Simulation summary

Formula, Space group, Case, Theory, Remark, Result
OH-terminated α-cristobalite SiO2(101) bearing 4.9 single Si–OH groups per square nanometer, -, "C atom (in C6H18N3O3Zr; bonded to 3 H and N; one of 5 alike) of the adsorbed product of the step O-Zr(NMe2)3* + O3 → O-Zr(NMe2)2(NMeCH2-OOOH)* (earlier: Zr(NMe2)4 binds at O-H and loses NMe2 as HNMe2), adsorbate coverage of 0.61 per nm²", r2SCAN ΔSCF on r2SCAN+rVV10 geometries, not checked against measurements; the product may have lower forms, "C 1s core-level shift (CLS) vs. gas-phase Zr(NMe2)4 C bonded to 3 H and N, mean of 8 alike atoms -0.02 eV; initial-state part of the C 1s shift (relative to C bonded to 3 H and N in gaseous Zr(NMe2)4, a mean over 8 such atoms) 0.53 eV; final-state (screening) part of the C 1s shift relative to C bonded to 3 H and N in gaseous Zr(NMe2)4, a mean over 8 such atoms -0.55 eV"
hydroxylated (-111) surface of monoclinic HfO2 with 2.3 terminal and 2.3 bridging OH groups per nm², -, "O atom (bonded to H and C, and to Hf of the surface; donating an H bond to O) of intact adsorbed tBuOH, adsorbate coverage of 0.76 per nm²", r2SCAN ΔSCF on r2SCAN+rVV10 geometries, "its lab check passed, but had no case like this", "O 1s binding energy (referenced to the vacuum level of the adsorbate-free surface, calibrated to one measured line) 537.47 eV; EB(O 1s) − EB(substrate O 1s) 2.27 eV; ΔBE_initial(O 1s) vs. substrate peak 1.04 eV; final-state contribution to the O 1s core-level shift relative to the substrate peak 1.23 eV"
S solute at the (20-21)[1-210] symmetrical tilt grain boundary in hcp Ru, -, one solute per 0.72 nm² of boundary area, RPBE, only its sign in r2SCAN was checked against measurements, "Rice-Wang embrittlement energy per solute atom, signed negative for embrittlers and positive for cohesion enhancers, solute at its lowest-energy site on either fracture surface -3.39 eV"
Mn4/Ag(111), -, energetically preferred flat adsorption geometry, r2SCAN+rVV10, -, shortest intracluster Mn–Mn distance 2.76 Å; nearest-neighbor distance to a surface Ag atom 2.71 Å; overall charge state of the cluster from Bader charge analysis 1.47 e; Hirshfeld net spin population N↑ − N↓ of the cluster 0.5 μB; adhesion energy from a single-point free-cluster reference at the supported geometry (positive if bound) 6.34 eV
theta-alumina, -, "magnesium-silicon pair (Mg(Al)–Si(Al)), charge -1, spin 1/2, on the Al site with 4 O at a mean 1.77 Å and the Al site with 6 O at a mean 1.93 Å, about C1 symmetry, nucleus: Si with 4 O at 1.68 to 1.77 Å, part of the defect and with the most spin", DD-PBE0 on HSE06 geometries, this charge is never the stable one; the isotropic part lacks core polarization, A_iso(²⁹Si) -668 MHz; anisotropic part b of the silicon-29 hyperfine interaction (where A∥ = a + 2b) -37.5 MHz
otherwise uncovered (110) surface of InSb, -, "reaction PH3(g) + Cl* → PH2* + HCl(g) (exchange with a surface group; the molecule's H atom bonds to the surface group's Cl atom, and the rest of the molecule stays on the surface) at a surface In atom, adjacent Sb-H group, surface supercell of 1.80 nm²", transition-state theory on RPBE//r2SCAN+rVV10, not checked against measurements; the barrier may be largely the molecule's release from another site; the products lie above the transition state; the saddle may be that of another motion, "log10 of the reaction rate per free site in s⁻¹ from the gas at 1 Torr and 300 °C -5.2; log10 of the reaction rate per free site in s⁻¹ from the gas at 1 Torr and 400 °C -3.9; log10 of the reaction rate per free site in s⁻¹ from the gas at 1 Torr and 500 °C -2.9; log10 of the surface reaction rate constant in s⁻¹, starting from the adsorbed state, at 300 °C 3.5; log10 of the surface reaction rate constant in s⁻¹, starting from the adsorbed state, at 400 °C 4.9"
diamond cubic silicon, "Fd-3m, No. 227", "gallium-nickel pair (Ga(Si)–Ni(i)), charge 0, spin 1/2, about Cs symmetry, nucleus: Ga with 4 Si at 2.36 to 2.55 Å and 1 Ni at 2.37 Å, part of the defect, 2.37 Å from the atom with the most spin", PBEsol on HSE06 geometries, -, Voronoi spin population of the atom 0.077 electrons
wurtzite gallium nitride, "P6_3mc, No. 186", boron dopant on a gallium site (B(Ga)), r2SCAN with HSE06 band edges, a charge may not be stable, max. stable charge state q 1 e; lowest stable charge state 0.00 e
tetragonal rutile tin dioxide, -, "gold hopping between interstitial positions, path: the lowest for long-range travel along one line, charge +3", DFT (r2SCAN), not checked against measurements, "activation barrier for hopping 0.80 eV; migration volume (positive if pressure raises the barrier) 0.0 Å3; dE_m/dε for in-plane biaxial strain, (001) plane (ε > 0 in tension) -35 meV/%; dE_m/dε (uniaxial stress ∥ [100], tensile ε > 0) -7 meV/%"
a shorted capacitor of polar (Pca21) Hf0.5Zr0.5O2 (111) between Ir(111) electrodes, -, "6 cation planes thick, ordered alloy, fcc Ir strained to fit the film, abrupt single-domain model, polarization counted from cubic fluorite, with 1/2 N added for each outermost cation at its top interface, polarized away from the top interface", TASK on r2SCAN+rVV10 geometries, the same calculation in HSE06 missed its lab check, Schottky barrier for electrons ΦBn (P away from the contact) 3.34 eV; n-type SBH (polarization into the interface) 2.76 eV; hole Schottky barrier height with polarization pointing away from the interface 1.97 eV; Schottky barrier for holes ΦBp (P toward the contact) 2.55 eV
InGaZnO4, P2/m, "Re on Ga's site, Ga and Zn ordered in rows, charge +2, spin 1, about Cs symmetry", DD-PBE0 on HSE06 geometries, -, total net spin on gallium atoms 0.01 electrons; total net spin on indium atoms 0.01 electrons; total net spin on oxygen atoms 0.53 electrons; total net spin on rhenium atoms 1.43 electrons; total net spin on zinc atoms 0.01 electrons
HfSiO4, I41/amd, "B on Si's site next to F on O's site, charge +1, spin 1/2, about Cs symmetry", DD-PBE0 on HSE06 geometries, -, total net spin on boron atoms -0.02 electrons; total net spin on fluorine atoms 0.00 electrons; total net spin on hafnium atoms -0.01 electrons; total net spin on oxygen atoms 1.03 electrons; total net spin on silicon atoms 0.00 electrons
polar Pca2₁ ZrO2 with cation-site Nb and anion-site N fractions of 6.25% and 3.12% respectively, -, "zero stress, single Zr30Nb2O62N2 SQS, homogeneous polarization switching via the tetragonal phase", HSE06 on r2SCAN+rVV10 geometries, -, computed band gap (at the transition state) 4.6 eV
N dangling bond (backed by three Ga) near the interface of SiO2 on the polar faces of GaN, -, "0.9 Å into the GaN from interface 2, the N face, (000-1), of GaN against SiO2, total charge 0, reaction: N-H + H′2 → N-H′ + HH′", DFT (r2SCAN), one path at one site in one model; only H's modes are counted; not checked against measurements, "change in forward barrier height due to zero-point energy, for hydrogen 0.022 eV; ZPE correction to Ea,fwd with D in place of H 0.016 eV; ΔZPE‡_rev (H) 0.020 eV; ZPE correction to the reverse activation energy (D) 0.014 eV; ZPE(final state) − ZPE(initial state), H isotope 0.002 eV; ZPE correction to ΔE_rxn with D in place of H 0.001 eV"
HfZrO4 (HZO), "P-1, No. 2", "tantalum interstitial defect (Ta(i)), ordered phase of the alloy", hybrid DFT (HSE06), -, "closest tantalum–oxygen distance, charge state -1 2.07 Å"
perovskite BaTiO3 with 1 In for Ti and 1 Ta for Ti in 8 formula units, -, "lowest arrangement found, stress-free, space group Cm, pseudocubic axes a ≤ b ≤ c, single domain at 0 K and fixed strain", DFT (LDA), "the same calculation in r2SCAN+rVV10 missed its lab check; the cell is polar, so this may be a frozen ferroelectric's response", mean zero-frequency dielectric permittivity ε(0) 61.4; static k-value in the a direction 75.2; static dielectric constant along b 75.2; c-axis static dielectric constant 33.9
Ga vacancy with added 3 H near the interface of pseudomorphic Al0.25Ga0.75N on GaN(0001), -, "4.2 Å into the Al0.25Ga0.75N from interface 1, the Ga face, (0001), of GaN against Al0.25Ga0.75N", hybrid DFT (HSE06), one site in one model, net magnetic moment (spin only) in charge state 0 0.00 μB
clean 4H-SiC(11-20) surface, -, "Cl atom (bonded to Si of the surface) of reacted SiH2Cl2 (split into ClH2Si (on C and Si) and Cl (on Si)), adsorbate coverage of 0.93 per nm²", PBEsol ΔSCF on r2SCAN+rVV10 geometries, "its lab check passed, but had no case like this; other products may be lower", "Cl 2p3/2 binding energy (referenced to the vacuum level of the adsorbate-free surface, calibrated to one measured line) 204.28 eV"
gaseous Ti(OMe)4(NHMe2), -, name: (dimethylamine)tetramethoxotitanium, PBE0-D3(BJ)//ωB97X-D3(BJ), not checked against measurements; DFT may falsely share the charge between the ion's pieces, "ionization energy (adiabatic, cation in loosely held pieces) 7.27 eV"
CuAu-ordered GaAlAs2, P-4m2, "Ni on Ga's site, an ordered alloy, with the pure elements as reservoirs", rev-vdW-DF2 with HSE06 band edges, not checked against measurements, ΔHf (EF = E_VBM + Eg/2) 1.64 eV; q minimizing the formation energy E_f(q) at EF = Eg/2 above the VBM -1 e
cubic TaN (tantalum nitride), "Fm-3m, No. 225", "free-standing 2.2 nm thick (100) film, 10-layer slab at 300 K, current in the [011] direction", RPBE on rescaled r2SCAN geometries, not checked against measurements, conductance per unit width in the ballistic limit 32.0 G₀/nm; ballistic conductance per unit cross-sectional area 1.12 ×10¹⁵ S/m²; ballistic conductance per unit area normalised by its bulk value 0.692; electrical conductivity normalized to the bulk value for the same constant relaxation time 0.524
amorphous Ga-Zn oxide (Ga:Zn = 1:5), -, "O atom (bonded to 1 Ga and 3 Zn; 3.15 Å from the defect) at interstitial H (charge +1; as a hydroxyl; nearest metals Zn at 2.3 Å, Zn at 2.4 Å, Zn at 2.4 Å, Ga at 2.6 Å and Zn at 3.1 Å)", DFT (r2SCAN), "not checked against measurements; a learned potential made the glass; includes a lasting rearrangement of the glass; without the cell's charged background, about 0.2 eV higher per unit of positive charge; with the core hole its sign may differ", "initial-state O 1s core-level binding energy shift relative to the O average in the defect-free film -0.08 eV; initial-state contribution to the O 1s binding energy shift, referenced to the same atom with no defect present 0.03 eV"
bare Ir(111), -, "band of the symmetric Pt-C stretch of CH3 bonded to Pt (one mode per cell) at the reacting site after the step Pt(MeCp)Me3 → Pt(MeCp)Me2* + Me*, 1.0 nm² cell", rev-vdW-DF2, "not checked against measurements; other bonds also changed, which the equation doesn't show; the product may have lower forms", "infrared intensity I⊥ (per cell, field perpendicular to the surface plane) 0.0 km/mol"
"initially bare Mo(211), after adsorbing 16.5 Br per nm²", -, "removal of one surface atom as MoBr5(g), 0.97 nm² cell", r2SCAN+rVV10, "not checked against measurements; a rebuilt layer, which a real surface needn't reach; an upper bound", "lowest removal energy found among the sites, with any ligands supplied by the surface 2.07 eV"